DFT results

At the GW (G0W0 from r2SCAN) level, indium gallium zinc oxide (InGaZnO₄) [#160] (under an applied pressure of 5 GPa) shows a computed E_gap of 3.3 eV. In experiments on InGaZnO4 (R-3m) at ambient pressure, the band gap is 3.5 eV (single crystal). According to r2SCAN, tantalum titanium niobium silicide (TaTiNb₄Si₄) [#83] has an average DOS within approximately ±0.4 eV of the Fermi level of 0.471 states/eV per atom, a max. Γ phonon freq. (computed cell) of 484.9 cm^-1 and a mixing energy relative to TiNb₂Si₂ and TaNb₂Si₂ in the P4/mbm structure of -2.572 meV atom⁻¹. According to SCAN+rVV10, ScAl4P3Se3 [Pmm2] has a V/N of 23 Å^3/atom. According to PET-OMat-S (machine-learned potential), InAl2N3 [I-4m2] (at 5 GPa) has a lattice thermal conductivity at 300 K, averaged over x, y and z of 96.07 W m-1 K-1, a κ_L perpendicular to c at 300 K of 117.1 W m-1 K-1 and a direction-averaged lattice contribution to the thermal conductivity at 300 K with every element isotopically pure of 96.73 W m-1 K-1.